Computed values

At the r²SCAN level, NaBeAs [P6_3/mmc] ((10-10) biaxial strain, ε = +2%) shows a min. optical phonon freq. at Γ (imag. as negative) of 61.78 cm⁻¹, a mean high-frequency relative permittivity of 7.034 and a static refractive index n(0) averaged over directions of 2.652.

At the GGA-PBEsol level, Mg2Ge2SbPAs2 [P1] shows a hole conductivity effective mass (directional harmonic mean) of 0.137 m_0.

At the HSE12 level, AgCu2In5 [Cm] (-2.4% biaxial (001) strain at constant perpendicular cell length) shows a strain energy per atom of 11.26 meV/atom and a mean biaxial stress (tension positive) of -3.869 GPa.

According to HSE, Sr2CuPAs [Cmc21] has a computed bandgap energy of 0.00 eV.

According to PBEsol+D3(BJ), C2H6Hg [P2_1/c] has a conduction-band effective mass of 0.84 m_0.

At the GGA-PBEsol level, PuSn [Fm-3m] (remark: not the ground state; doubtful) shows a magnetization M of 2.59 μB per atom.

According to DFT-LDA, tungsten diselenide (WSe2) [P-6m2] (under an applied pressure of 2 GPa) has a conduction-band effective mass of 0.48 m_0.

According to GGA-PBEsol, RuIrO4 [Cmmm] (uniaxial strain ∥ [010]: +1%) has a density of states within about 0.2 eV of the Fermi energy of 0.476 states/eV per atom, a strain energy per atom of 1.277 meV/atom and a σ_uniaxial (tensile > 0) of 4.312 GPa.